DFT results

We ran transition-state theory on HSE06-D3(BJ)//r²SCAN+rVV10 with a ωB97M-V cluster correction on the etch step (*Si)3SiBr + H2O(g) → (*Si)3Si(OH) + HBr(g) (H2O replacing Br) on Si(111), with one Br on each top Si atom (1.15 nm² cell) (remark: r2SCAN+rVV10 missed its lab check on barriers; a higher saddle may lie on the way) and found that its log₁₀[r(1 Torr, 25 °C)/s⁻¹] for reaction from the gas phase (r per free site) is -24.9, its log₁₀[r(1 Torr, 250 °C)/s⁻¹] for reaction from the gas phase (r per free site) is -13.6, its log₁₀[r(1 Torr, 600 °C)/s⁻¹] for reaction from the gas phase (r per free site) is -7.5 and its log10 of the forward rate constant (s⁻¹) at 25 °C, starting from the adsorbed reactant is -18.7.

We ran rev-vdW-DF2 on an ordered monolayer of the amine C4H11N (R-NH2 → RNH2*, R = butyl) on unmodified TiN (100) surface (3.74 molecules per nm², 1 per cell) (remark: this kind of calculation missed its lab check; such changes were mostly too negative; its size may be too small, as electrons can leak through the layer) and found that its work function difference (coated minus uncoated) is -1.53 eV.

When an O atom (bonded to 3 In and 1 Ga; 3.03 Å from the defect) at interstitial H (charge -1; as a hydroxyl; nearest metals In at 2.5 Å, Ga at 2.6 Å, In at 2.6 Å, In at 2.7 Å and In at 3.3 Å) in amorphous ternary oxide containing indium and gallium in a mole ratio of 2 to 1 is calculated with HSE06 on r²SCAN geometries (remark: such values missed their lab check; a learned potential made the glass; metals trap two of the electrons, and in HSE06 such forms are almost never as stable as charge +1), the nuclear quadrupole coupling constant C_Q of ¹⁷O is 3.25 MHz.

We ran HSE06 on Al on Hf's site next to F on O's site in HfZrO4 [Pc] (polar orthorhombic phase, Hf and Zr in alternate (001) planes, charge +1, spin 1/2, on the O site with 2 Hf and 1 Zr at a mean 2.11 Å, about C1 symmetry, nucleus: Al with 5 O at 1.84 to 1.96 Å, part of the defect, 1.96 Å from the atom with the most spin) (remark: a lower, rearranged state exists; the isotropic part lacks core polarization) and found that its smallest-magnitude principal component of A(²⁷Al) is -22.5 MHz, its ²⁷Al principal hyperfine constant Aii (middle in magnitude) is -25.2 MHz and its largest-magnitude principal component of A(²⁷Al) is -25.4 MHz.

When interstitial F atom in the vicinity of the a-Al2O3/a-InGaZn4O7 interface (0.1 Å into the amorphous Al2O3 from interface 1, bonded to 1 Al + 1 Zn at charge +1, bonded to 2 Al at charge -1) is calculated with HSE06 (remark: one site in one model; a metastable level; the glass itself may hold the carrier; includes a wider rearrangement of the stack; involves a charge at which the stack's own anions bond to each other; the defect moves or rebonds away from this site; not converged with the cell's size; this method missed its lab check; includes rebonding), the ΔQ (+1/0) is 12.6 amu^½ Å.

When Cl bound to the C vacancy in Ta2C [P-3m1] (Cl next to 6 Ta) is calculated with r²SCAN+rVV10 on rescaled r²SCAN geometries (remark: not checked against measurements; the lowest interstitial has a host atom off its site, which may take a high barrier to reach; in the undisturbed crystal it would dissolve less, bind to vacancies more strongly and perhaps move faster), the ZPE-uncorrected E_bind(Cl_i–vacancy) with attraction taken as positive is 3.65 eV and the energy released when the vacancy captures an interstitial Cl atom (positive if exothermic, with r²SCAN zero-point correction) is 3.65 eV.

We ran r²SCAN+rVV10//rev-vdW-DF2 on the reaction RhCl3* → RhCl2* + Cl* on Al/Rh-terminated RhAl(110) precovered with 7.9 CH3 per nm² (1.01 nm² cell) (remark: the same calculation in rev-vdW-DF2 missed its lab check on clean surfaces' barriers) and found that its transition-state energy relative to that on the clean surface, both referenced to the gas phase is 2.77 eV.

We ran DD-RSH-CAM on interstitial Ag (Ag_{i}) in cubic Dy2O3 (remark: the guest may have taken a host atom's site) and found that its distance between Ag and its nearest neighbor O in the -1 charge state is 2.22 Å.

When a Ga atom (bonded to 4 O; 2.47 Å from the defect) at interstitial H (charge -1; as a hydroxyl; nearest metals Ga at 2.5 Å, Zn at 2.5 Å, Zn at 2.5 Å, Ga at 3.0 Å and Ga at 3.0 Å) in amorphous Ga-Zn oxide (Ga:Zn = 2:1) is calculated with r2SCAN (remark: such values missed their lab check; a learned potential made the glass; metals trap two of the electrons; includes a lasting rearrangement of the glass; the sign means little, as η is near 1), the NQCC C_Q for Ga-71 is 12.7 MHz and the EFG tensor asymmetry is 0.97.

When the protonolysis reaction NbF2I3(g) + HI(g) → NbFI4(g) + HF(g) is calculated with PBE0-D3(BJ)//ωB97X-D3(BJ) (remark: the same calculation in ωB97M-V missed its lab check on transition metals' reaction enthalpies), the reaction enthalpy ΔHr (298 K) is 32.1 kJ/mol.

When V_O near an interface of HfO2/SiO2/Si(110) (0.5 Å into the amorphous SiO2 from interface 1, the upper (110) face of Si against SiO2, total charge 0, reaction: Si-Si + H2O → Si-OH + H-Si) is calculated with HSE06 + transition-state theory with a kT/h prefactor (remark: one path at one site in one model; more than one step, with one saddle converged; not checked against measurements), the log10 of the forward rate constant (s⁻¹) from the ZPE-corrected barrier at 125 °C is -24.5, the log10 of the forward rate constant (s⁻¹) from the ZPE-corrected barrier at 400 °C is -9.0, the decadic logarithm of the ZPVE-corrected rate constant of the reverse reaction in s⁻¹ at 125 °C is -33.7 and the decadic logarithm of the ZPVE-corrected rate constant of the reverse reaction in s⁻¹ at 400 °C is -14.4.

When the etch step CHF3(g) → CHF2 (on 1 La and 1 O) + F (on 3 La), with the surface's La-O formed (CHF3 breaking its C-F bond) on bare hexagonal La2O3(0001) (1.20 nm² cell) is calculated with transition-state theory on RPBE//r²SCAN+rVV10 (remark: not checked against measurements; a lower path may exist), the log₁₀[r(1 Torr, 25 °C)/s⁻¹] for reaction from the gas phase (r per free site) is -39.9, the log₁₀[r(1 Torr, 250 °C)/s⁻¹] for reaction from the gas phase (r per free site) is -22.0 and the log₁₀[r(1 Torr, 600 °C)/s⁻¹] for reaction from the gas phase (r per free site) is -12.3.

We ran r2SCAN on an O vacancy near the interface of nitrided SiO2 on 4H-SiC(11-20) (5.3 Å into the amorphous SiO2 from interface 1, at a site bonded to 2 Si) (remark: one site in one model; one charge is only metastable; the same calculation in HSE06 missed its lab check) and found that its position of the +2/+1 charge transition level relative to the valence-band maximum of 4H-SiC is -0.46 eV, its position of the +2/0 charge transition level relative to the valence-band maximum of 4H-SiC is -0.87 eV and its position of the +1/0 charge transition level relative to the valence-band maximum of 4H-SiC is -1.28 eV.

We ran TASK on interstitial N near the interface of SiO2 on Si3N4 (3.1 Å into the amorphous Si3N4 from interface 1, bonded to 1 N + 2 Si at charge +1, bonded to 3 Si at charge -3) (remark: one site in one model; the glass itself may hold the carrier; the same calculation in HSE06 missed its lab check) and found that its Et − Ev (+1/0), a-Si3N4 is 0.32 eV.

When monoclinic (P21/c) Hf0.5Zr0.5O2 with Ce on 12.5% of the cation sites (clamped to the polar phase's (111) plane at +2% biaxial strain, in its own lowest orientation, one quasi-random Hf14Zr14Ce4O64 cell) is calculated with LDA (remark: not checked against measurements), the energy difference from the polar Pca2_1 film, E − E_film(Pca2_1) is 4.0 meV per formula unit.

We ran DD-r²SCAN on a vacancy of O next to a vacancy of O in alpha-quartz SiO2 [P3221] (net spin 0 μB at charge 0 and 1 μB at charge -1, in a metastable form at charge 0) (remark: such values missed their lab check) and found that its structural relaxation energy of the q = 0 state from the atomic positions of the q = -1 state is 1.38 eV, its Huang–Rhys factor on the q = 0 potential energy surface, starting from the q = -1 structure is 48, its accepting-mode phonon energy ħΩ for charge state 0, along the 0/-1 configuration coordinate is 23 meV, its structural relaxation energy of the q = -1 state from the atomic positions of the q = 0 state is 1.47 eV, its Huang–Rhys factor on the q = -1 potential energy surface, starting from the q = 0 structure is 48 and its accepting-mode phonon energy ħΩ for charge state -1, along the 0/-1 configuration coordinate is 25 meV.

When a Zn atom (neighbours O at 1.93, 1.94 and 1.97 Å; H at 1.67 Å; nearest metal Zn at 2.72 Å; 1.67 Å from the defect) at an O vacancy holding two H (charge 0; as two H on metals; the missing O was bonded to 3 In; nearest metals In at 1.9 Å, In at 2.3 Å, In at 2.4 Å, Zn at 3.2 Å and Zn at 3.3 Å) in amorphous ternary oxide containing indium and zinc in a mole ratio of 1 to 1 is calculated with r²SCAN ΔSCF (remark: not checked against measurements; a learned potential made the glass; includes a lasting rearrangement of the glass), the XPS chemical shift ΔEb of the Zn 2p level relative to its mean in the defect-free film is -0.17 eV.

We ran HSE06 ΔSCF on r²SCAN+rVV10 geometries on a Si atom (bonded to 2 H and 2 N, and to O of the surface) of intact adsorbed SiH2(NHtBu)2 on non-crystalline InGaZnO4 carrying 6.9 OH per nm² of surface (coverage 0.43 per nm²) (remark: its lab check passed, but had no case like this; one small patch, and a learned potential made the glass; the surface is metastable, as it has a lower form; a bond of the surface opens) and found that its BE(Si 2p3/2) relative to E_vac of the surface prior to adsorption (single-line experimental calibration) is 105.55 eV.

When the bimolecular gas-phase exchange TaI5 + GeH4 → TaHI4 + GeH3I is calculated with PBE0-D3(BJ)//ωB97X-D3(BJ) (remark: not checked against measurements), the reaction enthalpy ΔHr (298 K) is 21.5 kJ/mol.

We ran LDA + Kubo-Greenwood on PBEsol geometries on randomly placed interstitial O atoms in CoAl [Pm-3m] (11.8 per 100 lattice sites, begun with parallel moments, atoms at rest, averaged over directions, two spin channels in parallel) (remark: not checked against measurements; spin mixing could raise it; the interstitials may not be on their most stable site; another site could change it twofold or more; not fully relaxed) and found that its residual resistivity ρ0 is 207 μΩ-cm and its specific residual resistivity of the defects ρ0/c is 18 μΩ cm per % of sites.

When an intermediate of the gas-phase abstraction NiCl2 + GeH3 → NiCl + GeH3Cl (doublet, with both the old and the new bonds) is calculated with PW6B95-D3(BJ)//ωB97X-D3(BJ) (remark: not checked against measurements), the enthalpy relative to the separated reactants at 298 K is -159.8 kJ/mol.

We ran PBEsol on r²SCAN geometries on Au impurity in MoN [Pnma] (rich limits set by the pure elements or spontaneous vacancies, ignoring other compounds) (remark: the same calculation in r2SCAN missed its lab check; the perfect host can distort, which makes this less sure; this route is in doubt) and found that its Mo-rich equilibrium activation enthalpy of diffusion via V_Mo, with its most stable site as the zero of energy is 3.53 eV and its activation energy for Mo-vacancy-mediated diffusion at equilibrium under N-rich conditions, referenced to the most stable site is 2.46 eV.

We ran RPBE//rev-vdW-DF2 on the reaction HfCp2Cl2* → HfCpCl2* + (Cp)* on Hf/N-terminated HfN(100) (remark: this method puts whole depositions too far uphill) and found that its ΔrE for separately adsorbed species is -0.56 eV.

We ran ωB97M-V/C-PCM//B3LYP-D4 on the aqueous oxidation of the Si-H bond of Si-H at a corner of a ten-atom cage cut from silicon and capped with H, as on a (111) face (a cluster model of silicon) by H2O2 with F⁻ (3 further explicit waters, etchant at 1 mol/L, its parts already together, multistep oxidation) (remark: this method missed its lab check) and found that its Gibbs free energy of activation ΔG‡ at 25 °C for the greatest climb from the reactants or any previously reached minimum is 127.6 kJ/mol and its base-10 logarithm of the per-bond Eyring rate in s⁻¹ at 25 °C and a pre-associated etchant concentration of 1 mol L⁻¹ is -9.6.